Simulation summary

At the rev-vdW-DF2 level, an ordered monolayer of the amine C18H39N (R-NH2 → RNH2*, R = octadecyl) on clean monoclinic ZrO2(001) (3.73 molecules/nm², 1 per cell) (remark: this kind of calculation missed its lab check) shows a monolayer thickness (from the uncoated surface's top atom to the molecules', not counting H) of 16.2 Å.